First-principles data

Q: What does r2SCAN give for the Σ5 (210)[001] symmetric tilt grain boundary in fcc Ir (pulled along its normal at 0 K with the lateral lattice held, 30-site bicrystal 3.9 Å across at its narrowest with boundaries 13 Å apart, 450 eV cutoff, strain counted from the clean bicrystal's length) (remark: a rearranged structure's, as it gave way in part first, so it may depend much on the loading steps)?
A: The distance between the Ir-Ir neighbours that the load stretches most (at the highest stress) is 3.95 Å, the radius of the largest void, to the nearest nucleus (at the highest stress) is 2.1 Å and the largest lateral slip between neighbouring atoms (at the highest stress) is 1.1 Å.